According to PET-MAD-S 1.6 (machine-learned potential), cadmium lead fluoride (CdPbF6) [R-3] (+3% biaxial strain in the (0001) plane, other dimensions held) (remark: without LO-TO splitting) has an ω_max(Γ) of 550 cm⁻¹.
At the PET-MAD-S 1.6 (machine-learned potential) level, the Nb-Ni-Co compound Nb2Ni3Co [R-3m] (remark: without LO-TO splitting) shows an ω_max(Γ) of 371 cm⁻¹.
According to PET-MAD-S 1.6 (machine-learned potential), CNbSnW [P-3m1] has a formation energy of -0.12 eV atom⁻¹.
At the PBEsol level, the Co-Ni-Ru compound CoNi2Ru [I4/mmm] shows a B0 of 274 GPa.
At the HSE06 level, Ta4V3 [P6/mmm] (remark: doubtful: the k-mesh, or the interpolation on it, may be too coarse) shows an electronic density of states near the Fermi level (within about 0.4 eV) of 0.694 states/eV per atom.
At the LDA level, ordered BeBr1.5I0.25Cl0.25 [P1] shows a formation energy of -1.28 eV atom⁻¹.
At the HSE06 level, Sr3VO4 [P2/c] shows a Sr-site bond length averaged over the 6 nearest neighbours of 2.520 Å.
At the vdW-DF3-opt1 level, ordered YSc0.5Ga0.5N2 [R3m] shows a calculated bandgap of 0.56 eV.
According to HSE06, TiSnSe4 [P2221] has a calculated minimum direct band gap of 2.116 eV.
According to vdW-DF-C09, B12CSi [R3m] has a calculated bandgap of 0.00 eV.
According to LDA, the Y-Cu-Ga compound YCuGa5 [P4/mmm] has an electronic density of states near the Fermi level (within about 0.2 eV) of 0.373 states/eV per atom.
According to GW (G0W0@HSE06), Ag2MgS3SeSn [Cm] has a calculated minimum direct band gap of 1.833 eV.
At the HSE06 level, Cd4HgTe5 [R3m] shows an electron effective mass of 0.07 mₑ.
According to HSE06, La4Ni2Zn2BC [I4/mmm] has a mean atomic volume of 21.8 A^3/atom.
At the SOGGA level, the Ta-W-Ru compound Ta2W4Ru [R-3m] shows an electronic density of states near the Fermi level (within about 0.2 eV) of 0.594 states/eV per atom.
Measurements on unstrained Li2O (Fm-3m) find a band gap of 8.0 eV (single crystal). According to HSE06, Li2O [P42/mnm] (-1.2% biaxial strain in the (110) plane) has a calculated bandgap of 5.16 eV.
At the HSEsol level, lithium copper oxide (LiCuO) [I4/mmm] shows a calculated minimum direct band gap of 2.967 eV.
According to PBEsol+SOC, cerium oxytelluride [P-3m1] has an electronic density of states near the Fermi level (within about 0.2 eV) of 2.303 states/eV per atom, a largest atomic spin magnetic moment of 0.807 μB and a largest absolute orbital contribution to an atom's magnetic moment of 0.657 μB.
At the r2SCAN level, hafnium niobium vanadium sulfide (Hf2Nb5VS12) [P1] shows a formation energy of -1.29 eV atom⁻¹.
At the vdW-DF3-opt2 level, CsK2O4Sb [I-42m] (at 5 GPa) shows a mean atomic volume of 19.0 A^3/atom.
At the HISS level, FrRbAg2Te2 [P-3m1] (at 3 GPa) shows a calculated bandgap of 1.82 eV.
At the PBEsol level, C2SiTi [P63mc] (-4.5% biaxial strain in the (10-10) plane) shows an elastic strain energy of 49.64 meV/atom and an avg. in-plane stress (+ = tension) of -15.42 GPa.
According to HSE06, cobalt monosilicide [C2/m] has a calculated bandgap of 0.00 eV.
At the DD-RSH-CAM+SOC level, BeZnCdTe3 [Cc] shows a calculated bandgap of 2.51 eV.